* Ir-In-Ga compound IrInGa (space group P-62m): r²SCAN CIELAB lightness L* 82, redness (a*) 0.00, b* value 8, colour coordinate C* (CIELAB) 8
* Cu-Au-Ga compound Cu2Au7Ga2 (space group C2/m): r²SCAN CIELAB lightness L* 86, redness (a*) 4, b* value 10, colour coordinate C* (CIELAB) 11
* AgAu6Zn2 (space group C2/m): r²SCAN CIELAB lightness L* 89, redness (a*) 4, b* value 22, colour coordinate C* (CIELAB) 22
* MgPt2Ge (space group Cmcm): r²SCAN CIELAB lightness L* 78, redness (a*) 1, b* value 2, colour coordinate C* (CIELAB) 2
* Hf2TaTe6 (hafnium tantalum telluride) (space group C2/m): r2SCAN+rVV10 CIELAB lightness L* 60, redness (a*) 14, b* value 1, colour coordinate C* (CIELAB) 14
* NaPd2Ge2 (sodium palladium germanide) (space group I4/mmm): r²SCAN CIELAB lightness L* 78, redness (a*) 5, b* value 1, colour coordinate C* (CIELAB) 5
* Ca-Pt-Ga compound Ca2PtGa6 (space group P-3m1): r²SCAN CIELAB lightness L* 84, redness (a*) 2, b* value 4, colour coordinate C* (CIELAB) 5
* Ba4Se2BrCl (space group P2/m): r2SCAN+rVV10 CIELAB lightness L* 24, redness (a*) 42, b* value -1, colour coordinate C* (CIELAB) 42